Calculated properties

rVV10 predicts that monoclinic ZrS3 (space group No. 11) has a calculated band gap of 1.16 eV. As measured, it has an optical gap of 2.08 eV (ZrSe3 type, single crystal, indirect exciton gap, E perpendicular to b, optical absorption). DFT (PBEsol) predicts that trigonal MgAl2CGe (space group No. 156) (at 6 GPa) has a volume per atom of 14.5 Å3/atom.